DFT results

crystal & system & method & remark & rms electron–impurity matrix element times supercell volume at momentum transfer 0.59 Å⁻¹, 0.02 eV from the band edge [eV Å³] \\
\hline
2H-MoTe$_{2}$ (space group P63/mmc) with F replacing 2.08% of the Te atoms (5.4×10²⁰ cm⁻³) & layered bulk, q = 0 dopants in a periodic supercell, cell fixed at the host r2SCAN+rVV10 lattice, dopant site m, spin-orbit coupling not included & LAK on r²SCAN+rVV10 geometries & not checked against measurements; another form is close in energy, and other methods may prefer it & 9 \\